First-principles data

| compound | case | method | remark | log10 hopping rate [s⁻¹], metal-bound H to OH, lowest-Ea hop, charge state +1, 100 °C | log10 hopping rate [s⁻¹], metal-bound H to OH, lowest-Ea hop, charge state +1, 250 °C | log10 hopping rate [s⁻¹], metal-bound H to OH, lowest-Ea hop, charge state +1, 400 °C |
|---|---|---|---|---|---|---|
| single H trapped at an O vacancy in amorphous In–Zn–O with an In:Zn cation ratio of 1:1 | mean of the values at the individual sites | HSE06 (relaxed in HSE06) + transition-state theory with r²SCAN prefactors | a learned potential made the glass; not checked against measurements; in r2SCAN it would probably ionise first at some sites | -2.5 | 2.0 | 4.5 |